DFT results

NiCo4Si10 [R-3m], +2.4% biaxial strain in the (10-10) plane, other dimensions held / DFT (LDA) (remark: doubtful) / energy relative to the unstrained structure: 19.04 meV atom⁻¹
yttrium sesquiselenide [Pnma] / DFT (LDA) (remark: doubtful: the gap is so narrow that the bands may be inverted) / hole effective mass mh* harmonically averaged over directions: 0.450 mₑ
NbSiC2 [P63mc], at 5 GPa / PET-OMAD-S (machine-learned potential) (remark: without LO-TO splitting) / top zone-centre optical mode: 746 cm^-1
ZrHfN2 [P4/nmm], -2.4% biaxial strain in the (110) plane / DFT (PBE) / near-Fermi-level density of states (DOS, window half-width ≈ 0.4 eV): 0.287 states/eV per atom
Cd2VO4 [P4322] / PBE+U / a: 6.491 Å / lattice parameter c: 8.913 Å
ZnAg [P4/mmm], started as P4/mmm / DFT (PBE) / calculated bandgap: 0.0 eV; vs experiment: ZnAg (phase not stated): band gap 0 eV (metallic, no gap)
Sn6Ge3Si [R3m], +0.8% biaxial strain in the (0001) plane / DFT (PBE) / V/N: 31 Å^3/atom
HgGeBr6, ultrathin sheet / HSE06@PBE / calculated direct band gap: 2.490 eV